TaN (#194)
functional: r2SCAN
E_f: -1.30 eV per atom
experimental value: TaN (hexagonal): formation enthalpy = -251 kJ/mol (298 K)

ZnNiP₂S₆(001) surface (#9)
functional: r²SCAN+rVV10
surface energy γ: 0.15 J/m2